crystal & symmetry & functional & K_0 [GPa] \\
\hline
Sc₄MgMn & F4̄3m, #216 & r2SCAN & 51 \\